Ir(acac) adsorbed on Ir(211), acac: acetylacetonate
functional: rev-vdW-DF2
shortest bond from adsorbate Ir to surface Ir: 2.55 Å
d_min(C–Ir), adsorbate C to surface Ir: 2.15 Å
d_min(O–Ir), adsorbate O to surface Ir: 2.12 Å
maximum C-C bond length within the adsorbate: 1.51 Å
internal Ir-O bond length of the adsorbate: 1.96 Å
length of the longest C-O bond within the adsorbed species: 1.36 Å